formula & space group & case & method & remark & result \\
\hline
LuCd$_2$ & P6/mmm, no. 191 & r2SCAN structure & r2SCAN with spin–orbit coupling & the lattice has imaginary phonons at 295 K in one or more functionals & ballistic conductance per area (across the (0001) plane) 0.817 ×10¹⁵ S/m²; ballistic conductance per area (across the (10-10) plane) 0.583 ×10¹⁵ S/m²; ballistic conductance per area (across the (11-20) plane) 0.601 ×10¹⁵ S/m²; ballistic conductance per area (across the (10-11) plane) 0.790 ×10¹⁵ S/m² \\
CoGa$_3$ & P4$_2$/mnm, no. 136 & r2SCAN structure & LAK & - & ballistic conductance per area (across the (001) plane) 0.236 ×10¹⁵ S/m²; ballistic conductance per area (across the (100) plane) 0.220 ×10¹⁵ S/m²; ballistic conductance per area (across the (110) plane) 0.207 ×10¹⁵ S/m²; ballistic conductance per area (across the (101) plane) 0.216 ×10¹⁵ S/m²; ballistic conductance per area (across the (111) plane) 0.217 ×10¹⁵ S/m² \\
V$_2$H & I4$_1$/amd, no. 141 & r2SCAN structure & HSE06 & - & ballistic conductance per area (across the (001) plane) 0.934 ×10¹⁵ S/m²; ballistic conductance per area (across the (100) plane) 0.960 ×10¹⁵ S/m²; ballistic conductance per area (across the (110) plane) 0.941 ×10¹⁵ S/m²; ballistic conductance per area (across the (101) plane) 0.940 ×10¹⁵ S/m²; ballistic conductance per area (across the (111) plane) 0.949 ×10¹⁵ S/m² \\
Sc$_2$RuIn & P4/mmm, no. 123 & r2SCAN structure & r2SCAN with spin–orbit coupling & - & ballistic conductance per area (across the (001) plane) 0.473 ×10¹⁵ S/m²; ballistic conductance per area (across the (100) plane) 0.304 ×10¹⁵ S/m²; ballistic conductance per area (across the (110) plane) 0.341 ×10¹⁵ S/m²; ballistic conductance per area (across the (101) plane) 0.379 ×10¹⁵ S/m²; ballistic conductance per area (across the (111) plane) 0.380 ×10¹⁵ S/m² \\
Mg$_5$Tl$_2$ & Ibam, no. 72 & r2SCAN structure, axes c < a < b & LAK & - & ballistic conductance per area (across the (111) plane) 0.475 ×10¹⁵ S/m² \\
B19 AuCd & Pmma & - & r2SCAN & not checked against measurements & ballistic conductance per area (across the (111) plane) 0.794 ×10¹⁵ S/m²; ballistic conductance per area (mean over all planes) 0.806 ×10¹⁵ S/m² \\
Lu$_5$Pb$_3$ & P6$_3$/mcm, no. 193 & r2SCAN structure & LAK & - & ballistic conductance per area (across the (0001) plane) 0.212 ×10¹⁵ S/m²; ballistic conductance per area (across the (10-10) plane) 0.159 ×10¹⁵ S/m²; ballistic conductance per area (across the (11-20) plane) 0.161 ×10¹⁵ S/m²; ballistic conductance per area (across the (10-11) plane) 0.199 ×10¹⁵ S/m² \\
T2-V$_5$SiB$_2$ & - & r2SCAN structure & r2SCAN & - & ballistic conductance per area (across the (001) plane) 0.479 ×10¹⁵ S/m²; ballistic conductance per area (across the (100) plane) 0.434 ×10¹⁵ S/m²; ballistic conductance per area (across the (110) plane) 0.427 ×10¹⁵ S/m²; ballistic conductance per area (across the (101) plane) 0.436 ×10¹⁵ S/m²; ballistic conductance per area (across the (111) plane) 0.437 ×10¹⁵ S/m² \\
KGa & Pnma & r2SCAN structure, axes b < c < a & PBEsol & - & ballistic conductance per area (across the (111) plane) 0.214 ×10¹⁵ S/m² \\
Zr$_3$O & P6$_3$22, no. 182 & r2SCAN structure & r2SCAN with spin–orbit coupling & - & ballistic conductance per area (across the (0001) plane) 0.499 ×10¹⁵ S/m²; ballistic conductance per area (across the (10-10) plane) 0.232 ×10¹⁵ S/m²; ballistic conductance per area (across the (11-20) plane) 0.235 ×10¹⁵ S/m²; ballistic conductance per area (across the (10-11) plane) 0.410 ×10¹⁵ S/m² \\
orthorhombic CuTe & - & r2SCAN structure, axes a < b < c & r2SCAN & without dispersion, so weakly bound layers or chains may lie too far apart; the lattice has imaginary phonons at 295 K in one or more functionals & ballistic conductance per area (across the (001) plane) 0.0585 ×10¹⁵ S/m²; ballistic conductance per area (across the (100) plane) 0.604 ×10¹⁵ S/m²; ballistic conductance per area (across the (010) plane) 0.451 ×10¹⁵ S/m²; ballistic conductance per area (across the (110) plane) 0.635 ×10¹⁵ S/m²; ballistic conductance per area (across the (101) plane) 0.553 ×10¹⁵ S/m²; ballistic conductance per area (across the (011) plane) 0.398 ×10¹⁵ S/m² \\
LuRu & Pm$\bar{3}$m, no. 221 & - & TASK & not checked against measurements & ballistic conductance per area (across the (001) plane) 0.972 ×10¹⁵ S/m²; ballistic conductance per area (across the (110) plane) 1.09 ×10¹⁵ S/m²; ballistic conductance per area (across the (111) plane) 1.12 ×10¹⁵ S/m²; ballistic conductance per area (mean over all planes) 1.07 ×10¹⁵ S/m² \\